| Formula | Symmetry | Method | Highest spin moment in any atom-centred sphere [μB] |
|---|---|---|---|
| K2SrNpTe4 (potassium strontium neptunium telluride) | P2/m | r2SCAN+rVV10 | 3.30 |